Simulation summary

Compound & Space group & System & Functional & Remark & Ionization energy [eV] & lab value \\
\hline
Ge$_3$C(11$\bar{2}$0) & P3m1, no. 156 & 7.2 Å thick layer & DFT (r2SCAN) & - & 4.54 & - \\
SnGe5 & C2/m & (001) surface, 10.7 Å film, hydrogen-capped & DFT (PBE) & - & 4.59 & - \\
Al2S3 & R-3c & (0001) surface, 5.4 Å film & PBE0@PBE & - & 6.96 & - \\
MgZnO$_2$(11$\bar{2}$0) & R3m, no. 160 & 4.8 Å thick layer & AM05 & - & 5.26 & - \\
Sn$_3$S$_4$Se$_2$ & - & neutral Se-on-S antisite defect (site 3 of 4) in a sheet, supercell of 27 atoms & DFT (PBEsol) & doubtful & 6.08 & - \\
MgIn$_2$TiN$_4$(11$\bar{2}$0) & P$\bar{6}$m2, no. 187 & 7.0 Å thick layer & DFT (PBEsol) & - & 4.70 & - \\
CsKSnCl$_6$(110) & F$\bar{4}$3m, no. 216 & 11.1 Å thick layer & PBE+D3(BJ) & - & 7.29 & - \\
B3 MgO(110) & - & 4.9 Å thick layer & HSE06@PBE & - & 6.55 & MgO (Fm-3m): ionisation energy 9.1 eV (UPS) \\